Compound & Symmetry & System & Theory & Remark & ²⁷Al Fermi contact coupling A_iso [MHz] & ²⁷Al anisotropic hyperfine constant b (A∥ = a + 2b) [MHz] \\
\hline
wurtzite aluminum nitride & - & Sc–Si defect pair (Sc(Al)–Si(Al)), charge 0, spin 1/2, about C1 symmetry, nucleus: Al with 4 N at 1.87 to 1.94 Å, 2.97 Å from the atom with the most spin & r²SCAN on HSE06 geometries & the isotropic part lacks core polarization & 3.07 & 6.50 \\
α-Al2O3 & R-3c & Ge on Al's site next to Mg on Al's site, charge -1, spin 1/2, about C3 symmetry, nucleus: Al with 6 O at 1.83 to 1.99 Å, 2.83 Å from the atom with the most spin, mean of 3 alike & hybrid DFT (HSE06) & this charge is never the stable one; the isotropic part lacks core polarization & -4.22 & 0.48 \\